Simulation summary

When the LaCo2AsN(100) surface (Cmcm) (thickness t = 7.5 Å) is calculated with HSEsol, the largest atomic spin magnetic moment is 1.882 μ_B. We ran SevenNet-0 (machine-learned potential) on a substitutional zirconium impurity at the scandium site (ZrSc) in ScPdNi4 (F-43m) (1 in every 4 substituted) and found that its substitution energy is -0.3 eV. We ran HISS on the (100) surface of V5Ru2Fe (I4/mmm) (6.2 Å film) and found that its calculated VBM–CBM gap is 0.0 eV. We ran DFT-r2SCAN on the (100) facet of Mo2N (dimolybdenum nitride) (Pmmn) (thickness t = 5.7 Å) and found that its WF is 4.0 eV. Experiment gives Mo2N (phase not stated) a work function of 5.33 eV. When the ordered NaBr0.2I0.8(100) surface (I4/mmm) (thickness t = 9.0 Å) is calculated with DFT-HSE06, the average nearest-neighbor distance is 3.048 Å, the separation of the film's two opposite outermost atomic planes is 7.178 Å and the shortest interatomic distance is 2.892 Å. We ran DFT (LDA) on a substitutional lead impurity at the iridium site (PbIr) in double perovskite Ba2LuIrO6 (1 in every 4 substituted) and found that its D(E) averaged from about 0.4 eV below to about 0.4 eV above EF is 0.353 states/eV per atom, its spin polarization near the Fermi level is -29.35 %, its net spin magnetic moment per cell is 6.977 μ_B and its largest atomic spin magnetic moment is 1.176 μ_B. We ran MN15-L on a substitutional silver impurity at the rhodium site (AgRh) (site 2 of 2) in Ir5Rh3 (P4/mmm) (doped with 8.33% silver) and found that its D(E) averaged from about 0.4 eV below to about 0.4 eV above EF is 1.075 states/eV per atom. When the (110) surface of Rh2Pt3 (I4/mmm) (7.7 Å film) is calculated with DFT-PBEsol, the E_surf is 2.4 J m⁻². We ran r²SCAN+rVV10 on NbCr2Se6 (C2/m) and found that its enthalpy of formation is -0.8 eV/atom. When a neutral tellurium vacancy defect (VTe) (site 3 of 3) in Ti2Mo2S5Te3 (P3m1) (periodic cell with 36 atoms) is calculated with MS-PBEl, the D(E) averaged from about 0.4 eV below to about 0.4 eV above EF is 0.530 states/eV per atom. When a substitutional arsenic impurity at the sulfur site (AsS) (site 2 of 5) in KB3S5 (P1) (1 in every 20 substituted) is calculated with DFT-HSE06, the calculated largest gap near EF is 1.770 eV, the calculated HOMO-LUMO gap is 1.770 eV, the net spin magnetic moment per cell is 1 μ_B and the largest atomic spin magnetic moment is 0.369 μ_B. When a neutral astatine vacancy defect (VAt) in a sheet of LaOAt (periodic cell with 24 atoms) is calculated with optPBE-vdW (remark: doubtful), the ionisation energy is 3.6 eV.